Simulation summary

Compound  Space group  Method  Enthalpy of mixing ΔH_mix from the C2/m end members Tl₄ZrTe₄ and In₄ZrTe₄ [meV atom⁻¹]
triclinic Tl₂In₂ZrTe₄  P-1, #2  GGA-PBEsol  -0.056